Relaxed structures from a DFT study of Al substituting for Hf at the (-111) twin boundary in monoclinic HfO2

They can include metastable forms and reference structures, such as a clean host or a free molecule. Learned potentials proposed many of the starting structures, and made any amorphous part.

A periodic cell (1 Al, 119 Hf and 240 O atoms, charge -1), relaxed in r2SCAN:
360
Lattice="10.2331 -6.5272 0 9.9524 6.5272 0 3.0351 1.2752 31.4417" pbc="T T T"
O 6.112 -0.458 0.142
O 12.84 -0.458 0.143
O 9.336 6.069 0.142
O 7.757 -3.894 0.366
O 4.251 2.632 0.366
O 10.98 2.633 0.367
O 4.002 -1.739 0.566
O 10.729 -1.739 0.566
O 17.458 -1.739 0.564
Hf 4.177 0.422 0.624
Hf 10.905 0.422 0.624
Hf 17.634 0.422 0.624
Hf 6.012 -2.544 0.834
Hf 12.739 -2.545 0.834
Hf 9.235 3.983 0.834
Hf 9.526 -3.232 1.242
Hf 6.022 3.294 1.241
Hf 12.751 3.294 1.241
O 11.447 -4.103 1.334
Hf 0.998 0.382 1.348
Hf 7.727 0.382 1.348
Hf 14.455 0.382 1.349
O 7.943 2.425 1.334
O 14.672 2.425 1.334
O 7.938 -1.779 1.682
O 14.666 -1.779 1.682
O 11.163 4.748 1.682
O 9.246 -5.252 1.93
O 5.742 1.274 1.931
O 12.47 1.274 1.931
O 2.96 0.462 2.248
O 9.687 0.462 2.248
O 16.416 0.46 2.248
O 5.73 -2.092 2.891
O 12.458 -2.093 2.891
O 8.954 4.435 2.889
O 9.681 -2.928 3.278
O 6.176 3.599 3.276
O 12.905 3.598 3.277
O 0.759 0.174 3.517
O 7.487 0.174 3.518
O 14.216 0.174 3.518
Hf 7.665 -2.014 3.809
Hf 14.393 -2.014 3.808
Hf 10.889 4.513 3.808
O 7.508 -4.054 3.92
O 4.004 2.474 3.924
O 10.732 2.474 3.922
Hf 9.458 -4.972 4.08
Hf 5.954 1.556 4.082
Hf 12.681 1.556 4.082
Hf 2.71 0.915 4.251
Hf 9.437 0.915 4.252
Hf 16.166 0.915 4.251
O 4.658 0.028 4.421
O 11.384 0.028 4.419
O 18.114 0.028 4.419
Hf 4.472 -2.005 4.505
Hf 11.198 -2.004 4.506
Hf 7.695 4.522 4.503
O 11.43 -4.196 4.813
O 7.924 2.331 4.814
O 14.652 2.331 4.815
O 9.206 -1.111 5.009
O 15.935 -1.112 5.007
O 12.431 5.415 5.005
O 6.392 -1.905 5.395
O 13.12 -1.898 5.396
O 9.615 4.625 5.394
O 9.246 -4.511 6.063
O 5.743 2.014 6.067
O 12.468 2.011 6.067
O 2.941 1.19 6.433
O 9.665 1.191 6.434
O 16.397 1.187 6.43
O 7.444 4.298 6.649
O 14.172 4.3 6.65
O 10.948 -2.227 6.65
Hf 11.184 -4.423 6.964
Hf 7.679 2.105 6.97
Hf 14.404 2.104 6.966
O 7.488 0.068 7.07
O 14.219 0.071 7.081
O 10.712 6.597 7.066
Hf 2.709 -0.821 7.211
Hf 9.434 -0.82 7.217
Hf 16.169 -0.823 7.209
Hf 6.192 -1.488 7.408
Hf 12.918 -1.484 7.407
Hf 9.415 5.041 7.406
O 8.141 -2.378 7.522
O 14.867 -2.375 7.519
O 11.36 4.152 7.514
Hf 4.445 2.12 7.654
Hf 11.166 2.123 7.657
Hf 17.901 2.116 7.651
O 4.687 -0.075 7.958
O 11.41 -0.073 7.956
O 18.146 -0.074 7.953
O 12.693 -3.498 8.164
O 9.185 3.03 8.171
O 15.917 3.022 8.163
O 9.888 -4.315 8.536
O 6.383 2.212 8.543
O 13.105 2.23 8.538
O 2.5 -0.416 9.196
O 9.226 -0.399 9.208
O 15.979 -0.415 9.201
O 6.434 -1.22 9.582
O 13.156 -1.201 9.588
O 9.649 5.323 9.589
O 4.196 1.893 9.787
O 10.926 1.902 9.792
O 17.667 1.894 9.792
Hf 4.441 -0.297 10.11
Hf 11.151 -0.298 10.105
Hf 17.893 -0.309 10.11
O 10.976 -2.33 10.179
O 7.469 4.188 10.213
O 14.206 4.198 10.217
Hf 12.922 -3.221 10.372
Hf 9.407 3.312 10.398
Hf 16.148 3.299 10.374
Hf 9.681 -3.861 10.539
Hf 12.895 2.67 10.543
O 14.843 1.741 10.643
Hf 6.172 2.632 10.555
O 11.623 -4.779 10.661
O 8.133 1.744 10.682
Hf 7.941 -0.289 10.817
Hf 14.69 -0.288 10.789
Hf 11.184 6.234 10.801
O 8.152 -2.473 11.1
O 14.892 -2.483 11.085
O 11.363 4.043 11.123
O 5.955 0.605 11.299
O 12.671 0.63 11.309
O 19.417 0.617 11.335
O 3.139 -0.178 11.669
O 9.894 -0.205 11.703
O 16.635 -0.175 11.701
O 12.681 -2.775 12.357
O 15.929 3.661 12.375
O 9.155 3.783 12.388
O 9.921 -3.574 12.668
O 6.387 2.891 12.694
O 13.142 2.927 12.681
O 7.701 -0.532 12.944
O 14.408 -0.517 12.871
O 10.927 5.984 12.939
Hf 14.67 -2.682 13.245
Hf 7.932 -2.693 13.267
O 4.183 1.797 13.276
O 10.93 1.802 13.269
O 17.689 1.802 13.297
Hf 11.092 3.829 13.303
Hf 12.858 0.913 13.36
Hf 19.589 0.931 13.388
Hf 6.119 0.905 13.495
Hf 2.917 0.21 13.731
O 4.83 -0.685 13.797
Hf 9.646 0.241 13.752
Hf 16.374 0.227 13.765
Hf 11.485 -2.732 13.995
O 11.641 -0.571 13.987
Hf 7.871 3.81 14.014
Hf 14.688 3.779 13.989
O 18.397 -0.558 14.06
O 11.423 -4.938 14.23
O 8.015 1.632 14.186
O 16.231 -1.788 14.339
O 14.631 1.511 14.278
O 9.559 -1.866 14.476
O 12.726 4.624 14.495
O 6.65 -2.417 14.828
O 13.408 -2.389 14.818
O 9.784 3.995 14.896
O 5.878 1.288 15.51
O 3.085 1.009 15.613
O 9.827 1.04 15.638
O 16.573 1.077 15.639
O 12.576 2.067 15.88
O 19.325 2.086 15.856
O 11.497 -3.127 16.179
O 7.586 3.435 16.2
O 14.684 3.401 16.183
O 8.058 -0.817 16.342
O 11.221 5.692 16.319
Hf 7.883 1.251 16.401
Hf 11.398 -5.268 16.451
O 14.97 -0.888 16.524
Hf 14.65 1.237 16.475
Hf 9.543 -2.288 16.636
Hf 12.717 4.201 16.629
Hf 13.066 -1.767 16.82
Hf 6.214 -1.69 16.835
Hf 9.402 4.819 16.838
Al 16.411 -1.994 16.939
O 4.223 -0.874 17.038
O 10.998 -0.87 17.017
O 17.729 -0.786 17.084
Hf 4.45 1.183 17.067
Hf 11.159 1.186 17.114
Hf 17.9 1.262 17.121
O 14.501 -3.228 17.342
O 7.657 -3.104 17.427
O 10.853 3.395 17.424
O 13.103 0.289 17.625
O 6.368 0.37 17.725
O 19.815 0.353 17.671
O 12.639 -5.198 18.041
O 9.118 1.353 18.046
O 15.861 1.402 18.073
O 9.86 -2.863 18.608
O 16.579 -2.714 18.617
O 13.069 3.659 18.609
O 12.697 -2.063 18.95
O 9.143 4.514 18.985
O 15.873 4.519 18.988
O 4.617 1.422 19.279
O 11.36 1.416 19.264
O 18.079 1.442 19.291
Hf 14.648 -2.935 19.497
Hf 11.115 3.613 19.545
Hf 7.893 -2.905 19.556
O 8.105 -0.865 19.641
O 14.826 -0.861 19.646
O 11.322 5.658 19.627
Hf 6.129 0.025 19.801
Hf 12.879 -0.003 19.781
Hf 19.589 0.021 19.793
Hf 2.646 0.697 19.977
Hf 9.368 0.703 19.966
Hf 16.096 0.702 19.993
Hf 11.143 -2.933 20.203
O 7.413 1.579 20.19
O 14.133 1.562 20.188
O 20.874 1.562 20.19
Hf 7.615 3.614 20.206
Hf 14.348 3.602 20.206
O 10.904 -0.754 20.509
O 17.621 -0.727 20.542
O 14.111 5.782 20.535
O 13.114 -3.819 20.762
O 9.612 2.713 20.762
O 16.329 2.721 20.771
O 9.197 -2.993 21.121
O 15.912 -3.007 21.108
O 12.412 3.535 21.122
O 6.342 -0.456 21.801
O 13.068 -0.452 21.784
O 19.801 -0.452 21.792
O 9.146 0.39 22.16
O 15.867 0.401 22.17
O 12.366 6.918 22.168
O 11.367 -2.708 22.371
O 7.857 3.823 22.37
O 14.584 3.819 22.378
Hf 11.123 -0.522 22.662
Hf 17.853 -0.515 22.677
Hf 14.346 6.005 22.677
O 4.59 1.518 22.774
O 11.316 1.519 22.773
O 18.044 1.524 22.774
Hf 12.869 -4.116 22.93
Hf 9.363 2.411 22.932
Hf 16.089 2.417 22.943
Hf 9.393 -3.459 23.102
Hf 5.884 3.068 23.093
Hf 12.612 3.066 23.103
O 14.166 -2.569 23.283
O 10.658 3.958 23.287
O 17.39 3.96 23.291
Hf 7.632 -0.525 23.371
Hf 14.354 -0.527 23.367
Hf 10.854 6 23.37
O 7.394 1.663 23.674
O 14.118 1.662 23.681
O 20.85 1.663 23.677
O 9.618 -1.446 23.891
O 16.342 -1.445 23.889
O 12.837 5.08 23.896
O 5.682 -0.586 24.272
O 12.408 -0.59 24.261
O 19.14 -0.585 24.269
O 13.067 -4.587 24.932
O 9.562 1.941 24.932
O 16.29 1.941 24.937
O 5.646 2.758 25.291
O 12.372 2.759 25.295
O 19.103 2.758 25.294
O 7.867 -0.305 25.526
O 14.592 -0.306 25.522
O 11.089 6.222 25.526
Hf 7.623 1.878 25.836
Hf 14.35 1.877 25.84
Hf 21.081 1.877 25.837
O 11.343 -2.613 25.863
O 7.838 3.915 25.862
O 14.566 3.914 25.865
Hf 9.383 -1.748 26.055
Hf 16.111 -1.748 26.054
Hf 12.606 4.78 26.058
Hf 5.892 -1.063 26.249
Hf 12.619 -1.063 26.245
Hf 19.349 -1.063 26.249
O 10.651 -0.186 26.436
O 17.378 -0.186 26.437
O 13.874 6.341 26.44
Hf 4.127 1.862 26.494
Hf 10.854 1.862 26.495
Hf 17.585 1.862 26.498
O 14.134 -2.478 26.769
O 10.629 4.05 26.772
O 17.358 4.049 26.771
O 6.101 0.965 27.074
O 12.829 0.964 27.075
O 19.558 0.964 27.076
O 12.399 -4.712 27.451
O 8.893 1.815 27.451
O 15.622 1.814 27.454
O 9.625 -2.412 27.997
O 16.353 -2.411 27.996
O 12.849 4.114 27.998
O 12.403 -1.382 28.391
O 8.899 5.145 28.394
O 15.628 5.145 28.395
O 4.366 2.071 28.629
O 11.093 2.071 28.63
O 17.823 2.071 28.631
Hf 14.316 -2.272 28.928
Hf 10.811 4.255 28.93
Hf 17.54 4.255 28.93
O 7.794 -0.204 29.02
O 14.522 -0.204 29.021
O 11.018 6.323 29.02
Hf 5.803 0.658 29.212
Hf 12.532 0.657 29.212
Hf 19.261 0.657 29.214
Hf 9.23 1.251 29.423
Hf 15.958 1.251 29.425
Hf 22.687 1.251 29.423
Hf 10.853 -2.315 29.591
Hf 17.58 -2.315 29.591
Hf 14.077 4.212 29.592
O 10.701 -0.242 29.745
O 17.429 -0.242 29.746
O 13.924 6.285 29.745
O 7.272 2.054 29.877
O 14.001 2.054 29.878
O 20.729 2.053 29.877
O 12.878 -3.126 30.183
O 9.373 3.401 30.185
O 16.102 3.401 30.186
O 8.903 -2.113 30.418
O 15.63 -2.113 30.417
O 12.126 4.414 30.418
O 5.304 1.447 31.223
O 12.032 1.447 31.224
O 18.761 1.448 31.223

A periodic cell (120 Hf and 240 O atoms), relaxed in r2SCAN:
360
Lattice="10.2331 -6.5272 0 9.9524 6.5272 0 3.0351 1.2752 31.4417" pbc="T T T"
O 6.118 -0.46 0.141
O 12.845 -0.461 0.142
O 9.341 6.067 0.141
O 7.759 -3.899 0.367
O 4.254 2.627 0.367
O 10.982 2.627 0.367
O 4.009 -1.743 0.569
O 10.737 -1.743 0.57
O 17.465 -1.743 0.569
Hf 4.183 0.418 0.624
Hf 10.911 0.418 0.625
Hf 17.64 0.418 0.624
Hf 12.744 -2.55 0.835
Hf 6.017 -2.55 0.835
Hf 9.24 3.977 0.834
Hf 9.532 -3.238 1.241
Hf 6.028 3.289 1.239
Hf 12.757 3.288 1.238
O 11.453 -4.108 1.334
Hf 1.004 0.376 1.349
Hf 7.733 0.376 1.35
Hf 14.461 0.376 1.349
O 7.949 2.419 1.334
O 14.678 2.418 1.335
O 7.946 -1.785 1.684
O 14.673 -1.785 1.683
O 11.17 4.743 1.682
O 9.253 -5.257 1.933
O 5.749 1.27 1.934
O 12.477 1.269 1.933
O 2.967 0.457 2.249
O 16.424 0.456 2.249
O 9.695 0.457 2.25
O 5.741 -2.099 2.895
O 12.469 -2.101 2.895
O 8.965 4.427 2.893
O 9.69 -2.932 3.28
O 6.186 3.595 3.278
O 12.915 3.594 3.277
O 0.768 0.167 3.519
O 7.497 0.167 3.521
O 14.226 0.167 3.52
Hf 7.677 -2.019 3.809
Hf 14.404 -2.02 3.808
Hf 10.902 4.507 3.806
O 7.519 -4.06 3.927
O 4.015 2.468 3.929
O 10.743 2.467 3.928
Hf 9.469 -4.978 4.08
Hf 5.965 1.55 4.081
Hf 12.692 1.55 4.079
Hf 2.722 0.908 4.249
Hf 16.179 0.908 4.248
Hf 9.45 0.908 4.252
O 4.669 0.022 4.424
O 11.396 0.022 4.423
O 18.125 0.021 4.423
Hf 4.483 -2.011 4.504
Hf 11.209 -2.011 4.507
Hf 7.707 4.515 4.503
O 11.441 -4.203 4.816
O 7.936 2.324 4.817
O 14.665 2.324 4.815
O 9.218 -1.118 5.017
O 15.947 -1.118 5.015
O 12.443 5.409 5.012
O 6.405 -1.91 5.401
O 13.133 -1.907 5.401
O 9.629 4.617 5.397
O 9.26 -4.519 6.069
O 5.758 2.006 6.072
O 12.485 2.005 6.069
O 2.955 1.185 6.439
O 9.681 1.186 6.441
O 16.41 1.184 6.437
O 10.962 -2.236 6.656
O 7.458 4.29 6.654
O 14.186 4.291 6.654
Hf 11.201 -4.429 6.962
Hf 7.694 2.098 6.967
Hf 14.425 2.098 6.962
O 7.505 0.062 7.078
O 14.234 0.063 7.081
O 10.729 6.59 7.073
Hf 2.727 -0.828 7.211
Hf 9.45 -0.827 7.22
Hf 16.182 -0.83 7.209
Hf 6.207 -1.491 7.406
Hf 12.935 -1.49 7.404
Hf 9.432 5.037 7.4
O 8.156 -2.383 7.537
O 14.883 -2.382 7.533
O 11.379 4.146 7.53
Hf 4.462 2.11 7.653
Hf 11.188 2.112 7.651
Hf 17.917 2.109 7.651
O 4.704 -0.082 7.962
O 11.425 -0.083 7.961
O 18.156 -0.084 7.958
O 12.708 -3.505 8.174
O 9.203 3.023 8.175
O 15.932 3.02 8.173
O 9.905 -4.328 8.542
O 13.129 2.206 8.541
O 6.401 2.202 8.55
O 2.527 -0.407 9.204
O 9.246 -0.404 9.22
O 15.988 -0.414 9.214
O 6.447 -1.205 9.599
O 13.172 -1.202 9.597
O 9.666 5.323 9.591
O 4.217 1.883 9.797
O 10.951 1.885 9.796
O 17.679 1.886 9.798
Hf 4.465 -0.3 10.116
Hf 11.171 -0.306 10.106
Hf 17.908 -0.317 10.109
O 10.991 -2.339 10.183
O 7.488 4.181 10.203
O 14.222 4.189 10.196
Hf 12.939 -3.228 10.361
Hf 9.434 3.301 10.365
Hf 16.167 3.299 10.366
Hf 9.695 -3.866 10.532
Hf 12.925 2.661 10.532
Hf 6.19 2.636 10.551
O 11.643 -4.784 10.685
O 8.15 1.743 10.693
O 14.872 1.736 10.679
Hf 7.961 -0.29 10.828
Hf 14.715 -0.303 10.802
Hf 11.207 6.228 10.792
O 8.167 -2.478 11.1
O 14.896 -2.489 11.091
O 11.391 4.04 11.095
O 5.97 0.617 11.342
O 12.703 0.612 11.33
O 19.427 0.611 11.331
O 3.174 -0.22 11.694
O 9.919 -0.219 11.719
O 16.657 -0.22 11.726
O 12.693 -2.764 12.357
O 15.933 3.722 12.366
O 9.196 3.777 12.362
O 9.915 -3.59 12.676
O 6.402 2.938 12.701
O 13.15 2.94 12.677
O 14.456 -0.534 12.926
O 10.938 5.991 12.927
O 7.712 -0.53 12.957
Hf 7.936 -2.687 13.266
Hf 14.659 -2.697 13.255
O 4.188 1.794 13.251
O 10.955 1.795 13.275
O 17.671 1.791 13.289
Hf 11.154 3.832 13.266
Hf 12.874 0.916 13.365
Hf 19.59 0.917 13.366
Hf 6.127 0.945 13.498
Hf 2.919 0.222 13.74
Hf 9.664 0.235 13.757
Hf 16.38 0.241 13.78
O 4.88 -0.622 13.931
Hf 11.486 -2.739 13.983
O 11.675 -0.574 14.037
Hf 7.973 3.786 13.977
Hf 14.705 3.802 13.977
O 18.384 -0.567 14.072
O 11.405 -4.945 14.244
O 8.02 1.621 14.183
O 14.641 1.571 14.257
O 9.565 -1.858 14.47
O 16.27 -1.874 14.503
O 12.75 4.654 14.48
O 6.663 -2.459 14.833
O 13.397 -2.478 14.825
O 9.869 4.029 14.849
O 3.072 1.042 15.615
O 9.83 1.047 15.642
O 5.866 1.619 15.569
O 16.545 1.073 15.65
O 12.564 2.1 15.887
O 19.295 2.113 15.873
O 11.454 -3.103 16.18
O 7.838 3.419 16.177
O 14.667 3.444 16.176
O 8.026 -0.811 16.307
O 14.738 -0.764 16.303
O 11.228 5.715 16.323
Hf 7.895 1.242 16.421
Hf 11.375 -5.254 16.454
Hf 14.587 1.309 16.469
Hf 9.502 -2.292 16.629
Hf 12.702 4.229 16.625
Hf 16.248 -2.134 16.672
Hf 6.192 -1.69 16.842
Hf 12.923 -1.708 16.825
Hf 9.412 4.82 16.834
O 4.203 -0.842 17.036
O 10.947 -0.847 17.033
O 17.655 -0.794 17.108
Hf 4.422 1.196 17.072
Hf 11.136 1.224 17.133
Hf 17.868 1.283 17.128
O 14.434 -3.137 17.346
O 10.84 3.412 17.424
O 17.584 3.427 17.43
O 19.772 0.346 17.647
O 13.049 0.341 17.662
O 6.341 0.36 17.689
O 12.62 -5.16 18.037
O 9.102 1.361 18.055
O 15.822 1.4 18.064
O 9.835 -2.859 18.602
O 6.34 3.667 18.598
O 13.055 3.663 18.599
O 12.656 -2.038 18.948
O 9.123 4.52 18.975
O 15.852 4.526 18.981
O 4.595 1.434 19.259
O 11.328 1.435 19.287
O 18.053 1.444 19.285
Hf 14.618 -2.928 19.53
Hf 7.876 -2.896 19.566
O 8.084 -0.855 19.621
O 14.821 -0.862 19.581
Hf 11.1 3.624 19.557
O 11.304 5.672 19.601
Hf 6.112 0.03 19.8
Hf 12.852 0.014 19.792
Hf 19.568 0.023 19.793
Hf 2.626 0.703 19.979
Hf 9.352 0.704 19.989
Hf 16.079 0.705 19.991
Hf 11.117 -2.925 20.204
O 7.394 1.572 20.208
O 14.116 1.564 20.2
O 20.851 1.568 20.18
Hf 7.609 3.607 20.213
Hf 14.333 3.607 20.208
O 10.883 -0.746 20.513
O 17.6 -0.735 20.524
O 14.096 5.793 20.524
O 13.095 -3.808 20.753
O 9.587 2.726 20.761
O 16.311 2.727 20.762
O 9.179 -2.982 21.12
O 15.893 -2.979 21.11
O 12.396 3.554 21.12
O 6.328 -0.466 21.788
O 13.063 -0.472 21.778
O 19.786 -0.461 21.779
O 9.132 0.394 22.159
O 15.854 0.398 22.157
O 12.349 6.924 22.155
O 11.351 -2.71 22.368
O 7.839 3.82 22.371
O 14.569 3.82 22.372
Hf 11.115 -0.523 22.672
Hf 17.839 -0.517 22.676
Hf 14.334 6.007 22.677
O 4.578 1.522 22.755
O 11.307 1.521 22.756
O 18.032 1.523 22.759
Hf 12.856 -4.115 22.939
Hf 9.351 2.412 22.943
Hf 16.078 2.416 22.944
Hf 9.38 -3.462 23.109
Hf 5.872 3.066 23.104
Hf 12.602 3.065 23.108
O 14.153 -2.571 23.289
O 10.646 3.958 23.287
O 17.376 3.958 23.29
Hf 7.618 -0.527 23.372
Hf 14.347 -0.528 23.371
Hf 10.842 6 23.37
O 7.382 1.661 23.674
O 14.11 1.66 23.676
O 20.839 1.661 23.674
O 9.605 -1.445 23.886
O 16.33 -1.442 23.886
O 12.824 5.085 23.888
O 5.67 -0.582 24.265
O 12.399 -0.585 24.26
O 19.128 -0.584 24.261
O 13.061 -4.595 24.928
O 9.556 1.934 24.929
O 16.284 1.934 24.931
O 5.637 2.758 25.285
O 12.365 2.758 25.287
O 19.094 2.757 25.288
O 7.856 -0.308 25.521
O 14.583 -0.308 25.521
O 11.078 6.219 25.521
Hf 7.617 1.875 25.84
Hf 14.345 1.875 25.842
Hf 21.075 1.874 25.841
O 11.337 -2.615 25.854
O 7.831 3.913 25.853
O 14.559 3.913 25.854
Hf 9.377 -1.749 26.059
Hf 16.105 -1.749 26.058
Hf 12.6 4.779 26.059
Hf 12.614 -1.067 26.25
Hf 19.342 -1.066 26.25
Hf 5.885 -1.067 26.251
O 10.645 -0.188 26.436
O 17.373 -0.188 26.436
O 13.868 6.339 26.438
Hf 4.122 1.86 26.496
Hf 10.85 1.86 26.498
Hf 17.578 1.86 26.498
O 14.13 -2.481 26.768
O 10.625 4.047 26.769
O 17.354 4.047 26.769
O 6.095 0.964 27.071
O 12.823 0.964 27.072
O 19.552 0.964 27.072
O 12.395 -4.714 27.449
O 8.89 1.814 27.449
O 15.618 1.814 27.45
O 9.624 -2.417 27.994
O 16.352 -2.417 27.994
O 12.847 4.109 27.994
O 12.402 -1.384 28.388
O 8.896 5.143 28.388
O 15.625 5.143 28.39
O 4.362 2.068 28.629
O 11.09 2.068 28.63
O 17.819 2.068 28.63
Hf 14.315 -2.274 28.93
Hf 10.81 4.253 28.93
Hf 17.539 4.253 28.931
O 7.792 -0.206 29.017
O 14.521 -0.206 29.018
O 11.016 6.321 29.017
Hf 5.802 0.656 29.214
Hf 12.531 0.656 29.214
Hf 19.259 0.656 29.214
Hf 9.229 1.247 29.425
Hf 15.958 1.246 29.426
Hf 22.686 1.247 29.425
Hf 10.853 -2.318 29.591
Hf 17.581 -2.318 29.591
Hf 14.076 4.209 29.592
O 10.701 -0.245 29.744
O 17.429 -0.245 29.744
O 13.924 6.282 29.744
O 7.274 2.051 29.876
O 14.002 2.051 29.877
O 20.731 2.051 29.876
O 12.878 -3.125 30.186
O 9.373 3.403 30.187
O 16.102 3.404 30.189
O 8.905 -2.115 30.417
O 15.632 -2.116 30.417
O 12.128 4.411 30.416
O 5.309 1.44 31.224
O 12.037 1.44 31.224
O 18.766 1.441 31.223
